Calculated properties

compound  space group  case  functional  result
orthorhombic ZnBe2Te3 (zinc beryllium telluride)  Imm2, No. 44  temperature: 300  Boltzmann equation in the hybrid HSE06  directionally averaged HSE06 κL at 300 K 21.42 W/mK; LTC in the most thermally resistive direction at 300 K from the phonon Boltzmann equation at the HSE06 level 18.88 W/mK; lattice thermal conductivity anisotropy ratio κ_max/κ_min at 300 K (BTE, HSE06) 1.33; average phonon linewidth-to-frequency ratio at 300 K from the Boltzmann transport equation with HSE06 0.54 %; relative weight of the Wigner coherence term in κ_lat at 300 K (BTE with the HSE06 hybrid functional) 0.40 %
cubic Ba2HfSnO6 (barium hafnium tin oxide)  Fm-3m, No. 225  temperature: 300  Boltzmann equation in the hybrid HSE06  directionally averaged HSE06 κL at 300 K 8.34 W/mK; LTC in the most thermally resistive direction at 300 K from the phonon Boltzmann equation at the HSE06 level 8.34 W/mK; lattice thermal conductivity anisotropy ratio κ_max/κ_min at 300 K (BTE, HSE06) 1.00; mean fractional phonon linewidth ⟨Γ/ω⟩ at T = 300 K from HSE06 1.7 %; relative weight of the Wigner coherence term in κ_lat at 300 K (BTE with the HSE06 hybrid functional) 4.67 %
orthorhombic ordered Mg0.8Hg0.2S  Cmc2_1, No. 36  temperature: 300  Boltzmann equation in the hybrid HSE06  directionally averaged HSE06 κL at 300 K 4.31 W/mK; LTC in the most thermally resistive direction at 300 K from the phonon Boltzmann equation at the HSE06 level 2.85 W/mK; lattice thermal conductivity anisotropy ratio κ_max/κ_min at 300 K (BTE, HSE06) 2.17; average phonon linewidth-to-frequency ratio at 300 K from the Boltzmann transport equation with HSE06 1.55 %; relative weight of the Wigner coherence term in κ_lat at 300 K (BTE with the HSE06 hybrid functional) 7.01 %
tetragonal Zn3BeS4 (zinc beryllium sulfide)  I-42m, No. 121  temperature: 300  Boltzmann equation in the hybrid HSE06  directionally averaged HSE06 κL at 300 K 18.61 W/mK; LTC in the most thermally resistive direction at 300 K from the phonon Boltzmann equation at the HSE06 level 18.10 W/mK; lattice thermal conductivity anisotropy ratio κ_max/κ_min at 300 K (BTE, HSE06) 1.09; average phonon linewidth-to-frequency ratio at 300 K from the Boltzmann transport equation with HSE06 0.74 %; relative weight of the Wigner coherence term in κ_lat at 300 K (BTE with the HSE06 hybrid functional) 0.54 %